DFT-PBEsol run on Pd3Cd4 (Immm) finished: density of states within about 0.4 eV of the Fermi level = 0.297 states/eV per atom
optB88-vdW run on LaPt2ZnSi (lanthanum platinum zinc silicide) (P4/nmm, #129) finished: density of states within about 0.4 eV of the Fermi level = 0.672 states/eV per atom
WC run on Zr3Ge2 (zirconium germanide) (P4/mbm, #127), Hf_Zr (6-fold site), doped with 16.7% hafnium finished: density of states within about 0.4 eV of the Fermi level = 0.698 states/eV per atom
DFT-r2SCAN run on V3CoGaSe8 (vanadium cobalt gallium selenide) (R3m, #160) finished: density of states within about 0.4 eV of the Fermi level = 0.203 states/eV per atom, spin polarisation near the Fermi level = 86.53 %, largest spin moment on one atom = 1.674 μB
DFT-PBEsol run on ZrAu6Ag (C2/m), neutral Zr vacancy, 32-atom cell finished: density of states within about 0.4 eV of the Fermi level = 0.408 states/eV per atom
rev-vdW-DF2 run on Ti2Ni9Sb (titanium nickel antimonide) (P4/mmm, #123) finished: density of states within about 0.4 eV of the Fermi level = 0.483 states/eV per atom
DFT (LDA) run on Ge3 Mo8 Si3 Ti2 (P1, #1), Ti_Ge⁰ (next to 2 Ge and 8 Mo), simulation box of 32 atoms finished: density of states within about 0.4 eV of the Fermi level = 0.621 states/eV per atom
DFT-PBEsol run on ZrIrAs (P31m), neutral As vacancy (next to 6 Ir and 3 Zr), 27-atom cell finished: density of states within about 0.4 eV of the Fermi level = 0.499 states/eV per atom
DFT-HSE06 run on intermetallic SrPd4In (F-43m, #216) finished: density of states within about 0.4 eV of the Fermi level = 0.310 states/eV per atom
TM run on intermetallic Pt5AlSn (P4/mmm, #123), Al_Sn⁰, simulation box of 28 atoms finished: density of states within about 0.4 eV of the Fermi level = 0.514 states/eV per atom
r²SCAN+SOC run on Ag3 Si1 Te4 (I-42m, #121) finished: density of states within about 0.4 eV of the Fermi level = 0.463 states/eV per atom
DFT (LDA) run on CrAl8 (I4/mmm) finished: density of states within about 0.4 eV of the Fermi level = 0.540 states/eV per atom, spin polarisation near the Fermi level = -2.57 %, largest spin moment on one atom = 2.284 μB
MS0 run on Sc2 Se1 Te1 (P-6m2, #187) finished: density of states within about 0.4 eV of the Fermi level = 0.649 states/eV per atom
rev-vdW-DF2 run on intermetallic Pt12GaSn3 (P4/mmm, #123) finished: density of states within about 0.4 eV of the Fermi level = 0.396 states/eV per atom
HISS run on As5 Ga1 In6 N2 (R3m, #160) finished: density of states within about 0.4 eV of the Fermi level = 0.054 states/eV per atom
DFT-r2SCAN run on intermetallic FeCo2Ni2 (Cm, #8) finished: density of states within about 0.4 eV of the Fermi level = 0.942 states/eV per atom, spin polarisation near the Fermi level = -72.23 %, largest spin moment on one atom = 2.809 μB